Mn5FePt2Ni8 (space group P-1)
functional: r2SCAN
magnetic moment per atom: 1.79 μ_B/atom

Cs3FeSe4 (space group I4/mmm)
functional: HSE06
remark: not the ground state
magnetic moment per atom: 0.62 μ_B/atom

FePt3Ni8 (space group P2/m)
functional: PBEsol
magnetic moment per atom: 0.75 μ_B/atom

VGaO3 (space group R3c), on the lattice of AlGaO3
functional: PBEsol
magnetic moment per atom: 0.40 μ_B/atom

GeV5C5Sn (space group Pmm2)
functional: PBEsol
magnetic moment per atom: 0.17 μ_B/atom

Pd2Ni (space group Pnma), (010)-layered antiferromagnetic order
functional: PBEsol
remark: doubtful
magnetic moment per atom: 0.00 μ_B/atom

PtCo2Ni9 (space group P4/mmm), at 4 gigapascals
functional: WC
magnetic moment per atom: 0.78 μ_B/atom

Li4CrFe3O8 (space group P2/m), -1.6% isotropic strain within the (001) plane
functional: r2SCAN
magnetic moment per atom: 1.12 μ_B/atom

MnZnF4 (space group P1)
functional: r2SCAN
remark: not the ground state
magnetic moment per atom: 0.83 μ_B/atom

CrRh2Sn (space group I4/mmm)
functional: rSCAN
magnetic moment per atom: 0.00 μ_B/atom

Cu2CoI4 (space group Fmm2), +1.5% biaxial strain in the (001) plane
functional: r2SCAN
magnetic moment per atom: 0.00 μ_B/atom

Co3Pt4Cu5 (space group P3m1), on the lattice of Co3Ag4Cu5
functional: r2SCAN
magnetic moment per atom: 0.51 μ_B/atom